Computed values

Formula, Space group, Case, Theory, Remark, Result
a-WO₃ with 4.1 OH/nm² (W native oxide model), -, "reaction [C2H3O2]* + Ru(EtCp)2 → EtCp* + [C2H3O2]Ru(EtCp) (Ru(EtCp)2 = bis(ethylcyclopentadienyl)ruthenium) at a full inhibitor layer of acetic acid (bound by AcOH + OH* → C2H3O2* + H2O; 3.4 per nm²), less one molecule per cell,, surface cell area 1.46 nm²", rev-vdW-DF2//r²SCAN+rVV10, "not checked against measurements; a higher saddle may lie on the way; an inhibitor lifts off the surface, over an unknown barrier; from a constrained structure, not a true saddle; its electronic state is in doubt; may be too low, as electrons probably enter the slab's coarsely sampled conduction band; one patch of a glass that a learned potential made", Ea from the adsorbed state 2.47 eV
dissociative electron attachment to gas-phase AsO₂Br yielding O⁻ and AsOBr, -, -, r²SCAN-D4//ωB97X-D3(BJ), not checked against measurements, thermodynamic energy threshold E_thr at 0 K 1.52 eV
rock salt lanthanum monoselenide, -, r²SCAN geometry, r²SCAN + SOC + Boltzmann transport with a constant mean free path, "not checked against measurements; without dispersion, so weakly bound layers or chains may lie too far apart", "transverse Lorentz-force magnetoresistance Δρ/ρ (mean over three axes, B × MFP = 100 T nm) 0.21 %; transverse Lorentz-force magnetoresistance Δρ/ρ (mean over three axes, B × MFP = 1000 T nm) 5.3 %; orbital magnetoresistance with field parallel to current (average of three axes, B times mean free path = 100 T nm) 0.16 %; orbital magnetoresistance with field parallel to current (average of three axes, B times mean free path = 1000 T nm) 2.1 %"
cassiterite (tin dioxide), -, Nb substitutional on Sn, DD-RSH-CAM, this method missed its lab check on levels, "zero-phonon line energy E_ZPL for capture of a hole by the defect with charge 0 3.99 eV; Franck–Condon shift for hole capture at charge 0 0.91 eV; mean phonon energy ħω for hole capture at q = 0 82 meV; lower-bound estimate of the Huang–Rhys parameter S for hole trapping in charge state 0 11.1; classical hole capture barrier from the configuration coordinate diagram (initial charge 0) 2.59 eV; free-to-bound emission peak (radiative hole capture, initial q = 0) 3.07 eV"
Co(CO)₂⁻ + H dissociation channel of electron attachment to an isolated CoH(CO)₂ molecule, -, -, B2GP-PLYP-D3(BJ)//ωB97X-D3(BJ), not checked against measurements; a ground state's spin is unsure, thermodynamic energy threshold E_thr at 0 K 1.70 eV
Si (silicon), -, "Al interstitial, charge +2, spin 1/2, about Td symmetry, nucleus: Si with 4 Si at 2.36 to 2.43 Å and 1 Al at 2.48 Å, 2.48 Å from the atom with the most spin, mean of 4 alike", DFT-HSE06, -, net unpaired spin inside the atomic Voronoi polyhedron 0.025 electrons; spin-up minus spin-down s occupation in the atom's PAW sphere 0.006 electrons; local p-channel spin population (PAW-sphere projection) -0.003 electrons; d-orbital spin population in the atom's PAW sphere 0.008 electrons
Ta2Si, I4/mcm, "randomly placed Ta vacancies, 6.2 per 100 lattice sites, or 9% of the Ta sites", DFT-PBEsol, -, closest Si···Si contact 2.39 angstrom; shortest Si–Ta distance 2.52 angstrom; closest Ta···Ta contact 2.67 angstrom
the gas-phase oxygen transfer WOF4 + CO → WF4 + CO2, -, -, PBE0-D3(BJ)//ωB97X-D3(BJ), the same calculation in ωB97M-V missed its lab check on transition metals' reaction enthalpies, enthalpy change from reactants to products at 298 K 131.3 kJ/mol